Crystal	Symmetry	Theory	Result
NaV2HSe2	C2/m	r²SCAN+rVV10	average volume per atom 17.6 A^3/atom
platinum rhodium oxide Pt5RhO8	P-4m2, no. 115	PBEsol	calculated density 11.66 g/cm^3; DOS at E_F 0.71 per eV per atom